PBE0@PBE predicts that GaInSe2 (space group P-6m2) has a computed bandgap of 1.7 eV. r2SCAN gives calcium titanate (CaTiO3) (space group R-3) (remark: doubtful) a hole effective mass mh* harmonically averaged over directions of 2.203 m_0. PBE+U predicts that Tb3Bi3V2O14 (space group R-3m) has a ΔEf of -2.5 eV/atom. PBEsol predicts that Ta2FeBiO8 (space group Cm) (ε_[010] = +2%, uniaxial) has a maximum atom-resolved spin moment of 3.975 μB, a ΔE vs. the undeformed cell of 4.311 meV per atom and a tension-positive uniaxial stress of 5.639 GPa. r2SCAN predicts that TaZrSiGe (space group Pmm2) has a density of states N(E) averaged over approximately EF ± 0.2 eV of 0.368 states/eV per atom. r2SCAN predicts that SrCd (space group Pm-3m) has a density of states N(E) averaged over approximately EF ± 0.2 eV of 0.710 states/eV per atom and a ⟨vF⟩ of 6.139 10⁵ m/s. PBEsol gives TaZrC2 (space group Pmm2) a density of states N(E) averaged over approximately EF ± 0.2 eV of 0.681 states/eV per atom and a ⟨vF⟩ of 3.147 10⁵ m/s. optB88-vdW gives zinc germanium nitride (ZnGeN2) (space group P-6m2) (remark: doubtful) a density of states N(E) averaged over approximately EF ± 0.2 eV of 0.392 states/eV per atom. SevenNet-l3i5 (machine-learned potential) gives InSc2YN4 (space group I-4m2) an arithmetic mean of the Voigt and Reuss shear moduli of 101.4 GPa, an isotropic Young's modulus in the Voigt–Reuss–Hill (VRH) scheme of 254.4 GPa, a C11 of 300.0 GPa, a C12 of 101.5 GPa, a C13 of 113.5 GPa and a C33 of 300.5 GPa. PBE predicts that zinc silicate (Zn2SiO4) (space group Fd-3m) has a computed bandgap of 2.6 eV. As measured, Zn2SiO4 (willemite, R-3) has a band gap of 5.4 eV. PBEsol gives Zn3Cd3S5Se (space group P3m1) a computed minimum direct energy gap of 0.574 eV. PBE predicts that GeSi3O8 (space group P3) has a unit-cell edge length a of 5.116 Å, a length of lattice vector c of 8.844 Å, a density of 2.359 g/cm³, a mean nearest-neighbor separation of 1.642 Å, a min. O–1NN distance of 1.623 Å and a maximum first-shell O–neighbour separation r_max of 1.765 Å.